## gaseous InCl(NMe2), name: chloro(dimethylamido)indium
ωB97M-V//ωB97X-D3(BJ) results
remark: not checked against measurements
first vertical ionization energy: 8.38 eV
adiabatic ionisation energy (cation relaxes to weakly associated fragments): 5.32 eV
EA (vertical): 1.69 eV
adiabatic electron affinity E$_{ea}$: 2.53 eV
E(neutral) − E(anion) at the anion's equilibrium geometry: 3.11 eV

## gaseous TiCpH, name: (cyclopentadienyl)hydridotitanium
CCSD(T)//ωB97X-D3(BJ) results
remark: not checked against measurements
first vertical ionization energy: 6.70 eV
adiabatic ionisation energy: 6.63 eV
EA (vertical): 0.17 eV

## gaseous Mo(NtBu)Cl, name: (tert-butylimido)chloromolybdenum
PBE0-D3(BJ)//ωB97X-D3(BJ) results
remark: not checked against measurements
first vertical ionization energy: 7.83 eV
adiabatic ionisation energy: 7.31 eV
EA (vertical): 0.93 eV
adiabatic electron affinity E$_{ea}$: 1.01 eV
E(neutral) − E(anion) at the anion's equilibrium geometry: 1.03 eV

## gaseous SnCl(NH2), name: amidochlorotin
PBE0-D3(BJ)//ωB97X-D3(BJ) results
remark: not checked against measurements
first vertical ionization energy: 9.55 eV
adiabatic ionisation energy: 8.94 eV
EA (vertical): 0.49 eV
adiabatic electron affinity E$_{ea}$: 0.88 eV
E(neutral) − E(anion) at the anion's equilibrium geometry: 1.44 eV

## gaseous Mo(O)MeCl, name: chloro(methyl)oxomolybdenum
B2GP-PLYP-D3(BJ)//ωB97X-D3(BJ) results
remark: not checked against measurements
first vertical ionization energy: 9.12 eV
adiabatic ionisation energy: 8.22 eV
EA (vertical): 1.43 eV
adiabatic electron affinity E$_{ea}$: 1.55 eV
E(neutral) − E(anion) at the anion's equilibrium geometry: 1.57 eV

## gaseous MoO2(OH), name: hydroxodioxomolybdenum
PBE0-D3(BJ)//ωB97X-D3(BJ) results
remark: not checked against measurements
first vertical ionization energy: 9.33 eV
adiabatic ionisation energy: 8.98 eV
EA (vertical): 1.56 eV
adiabatic electron affinity E$_{ea}$: 1.76 eV
E(neutral) − E(anion) at the anion's equilibrium geometry: 1.89 eV

## gaseous CH3CF2CH3, name: 2,2-difluoropropane
B2GP-PLYP-D3(BJ)//ωB97X-D3(BJ) results
first vertical ionization energy: 12.10 eV
adiabatic ionisation energy: 11.12 eV

## gaseous AlF3(NHMe2), name: (dimethylamine)trifluoroaluminium
CCSD(T)//ωB97X-D3(BJ) results
remark: not checked against measurements
first vertical ionization energy: 12.54 eV
adiabatic ionisation energy (cation relaxes to weakly associated fragments): 9.79 eV

## gaseous GaCl2(NH2), name: amidodichlorogallium
r²SCAN-D4//ωB97X-D3(BJ) results
remark: this method's mean absolute error is over its lab check's limit
first vertical ionization energy: 10.05 eV

## gaseous PdH, name: palladium monohydride
CCSD(T)//ωB97X-D3(BJ) results
remark: not checked against measurements
first vertical ionization energy: 8.52 eV
adiabatic ionisation energy: 8.51 eV
EA (vertical): 1.31 eV
adiabatic electron affinity E$_{ea}$: 1.32 eV
E(neutral) − E(anion) at the anion's equilibrium geometry: 1.31 eV

## gaseous SiH(NH2), name: amidohydridosilicon
CCSD(T)//ωB97X-D3(BJ) results
remark: not checked against measurements
first vertical ionization energy: 8.87 eV
adiabatic ionisation energy: 8.49 eV

## gaseous SiOCl(OH), name: chloro(hydroxo)oxosilicon
ωB97M-V//ωB97X-D3(BJ) results
remark: not checked against measurements
first vertical ionization energy: 11.11 eV
adiabatic ionisation energy: 10.49 eV
EA (vertical): 0.06 eV
adiabatic electron affinity E$_{ea}$: 1.15 eV
E(neutral) − E(anion) at the anion's equilibrium geometry: 2.54 eV

## gaseous PFBr, name: bromofluorophosphorus
ωB97M-V//ωB97X-D3(BJ) results
remark: not checked against measurements
first vertical ionization energy: 8.71 eV
adiabatic ionisation energy: 8.51 eV
EA (vertical): 1.11 eV
adiabatic electron affinity E$_{ea}$: 1.36 eV
E(neutral) − E(anion) at the anion's equilibrium geometry: 1.56 eV

## gaseous AsOBr, name: bromooxoarsenic
CCSD(T)//ωB97X-D3(BJ) results
remark: not checked against measurements
first vertical ionization energy: 10.68 eV
adiabatic ionisation energy: 10.57 eV
EA (vertical): 1.44 eV
adiabatic electron affinity E$_{ea}$: 1.77 eV
E(neutral) − E(anion) at the anion's equilibrium geometry: 1.92 eV

## gaseous SiH2(NEt2)2, name: bis(diethylamino)silane (BDEAS)
r²SCAN-D4//ωB97X-D3(BJ) results
remark: not checked against measurements
first vertical ionization energy: 7.28 eV
adiabatic ionisation energy: 7.15 eV

## gaseous InClI, name: chloroiodoindium
CCSD(T)//ωB97X-D3(BJ) results
remark: not checked against measurements
first vertical ionization energy: 8.48 eV
adiabatic ionisation energy: 7.71 eV
adiabatic electron affinity E$_{ea}$: 3.33 eV